Simulation summary

N dangling bond (backed by three Ga) with O in place of the N near the interface of Al2O3 on GaN(0001), 1.2 Å into the GaN from interface 2, the N face, (000-1), of GaN against Al2O3 by hybrid DFT (HSE06) (remark: one site in one model) => net spin moment (charge state 0) 0.00 μB, length of the O atom's shortest bond, to Ga (charge state 0) 1.915 Å, intrinsic atomic orbital (IAO) charge of the O atom (charge state 0) -0.74 e
O vacancy with 2 Al in place of 2 Hf beside it near the interface of monoclinic HfO2(001) on amorphous SiO2, 0.7 Å into the monoclinic HfO2 from interface 1 by hybrid DFT (HSE06) (remark: one site in one model) => net spin moment (charge state +1) 1 μB, largest Hirshfeld spin of one atom, on O (charge state +1) 0.70 μB
Re substituting for S in free-standing monolayer 2H-MoS2 by hybrid DFT (HSE06) (remark: such sites, shapes and spins missed their lab check) => net spin moment (charge +1) 2 μB, distance from the Re atom to its nearest neighbour, Mo (charge +1) 2.46 Å, Bader charge of the Re atom (charge +1) 0.33 e, net spin moment (charge 0) 3 μB, distance from the Re atom to its nearest neighbour, Mo (charge 0) 2.64 Å, Bader charge of the Re atom (charge 0) 0.28 e
missing O atom near the interface of amorphous Al2O3 with amorphous SiO2, 3.0 Å into the amorphous SiO2 from interface 2, at a site bonded to 2 Si by hybrid DFT (HSE06) (remark: one site in one model) => net spin moment (charge state +2) 0.00 μB, shortest distance across the vacancy, Si-Si (charge state +2) 5.13 Å
interstitial W inside the layer in free-standing monolayer 2H-WSe2 by hybrid DFT (HSE06) (remark: the same atoms are lower as another defect; such sites, shapes and spins missed their lab check) => net spin moment (charge +2) 0.0 μB, net spin moment (charge +1) 1 μB, net spin moment (charge 0) 0.0 μB, net spin moment (charge -1) 1 μB
free-standing 2H-MoSe2 monolayer with an adsorbed N atom by hybrid DFT (HSE06) (remark: the same atoms are lower as another defect; the spin is unsure; such sites, shapes and spins missed their lab check) => net spin moment (charge +1) 0.0 μB
Si dangling bond (backed by three Si) near the interface of SiO2 on Si(001) under 1.5% biaxial compression, 0.9 Å into the Si from interface 2 by hybrid DFT (HSE06) (remark: one site in one model) => net spin moment (charge state -1) 0.00 μB, length of the Si atom's shortest bond, to Si (charge state -1) 2.362 Å, intrinsic atomic orbital (IAO) charge of the Si atom (charge state -1) -0.29 e
an adatom of O on free-standing monolayer MoSi2N4 by hybrid DFT (HSE06) (remark: such sites, shapes and spins missed their lab check) => net spin moment (charge +1) 1 μB, distance from the O atom to its nearest neighbour, Si (charge +1) 1.64 Å, height of the O atom above the sheet's outer atomic plane (charge +1) 2.15 Å, Bader charge of the O atom (charge +1) -0.89 e, distance from the O atom to its nearest neighbour, Si (charge 0) 1.52 Å, height of the O atom above the sheet's outer atomic plane (charge 0) 2.30 Å